DFT results

We ran B3LYP-D4/C-PCM with no outer waters on the aqueous species Zr(C3H2O4)(OH)3(H2O)⁻ (distorted octahedral, singlet, ligand bound by 2 carboxyl O; ligand, in any protonation state: malonate) and found that its Zr–O(carboxy) bond length, shortest is 2.164 angstrom, its longest Zr–O coordination bond length to a carboxyl donor atom is 2.174 angstrom, its shortest Zr–OH bond length is 2.010 angstrom, its longest Zr–OH bond length is 2.018 angstrom and its Zr–O(H2O) bond length is 2.396 angstrom.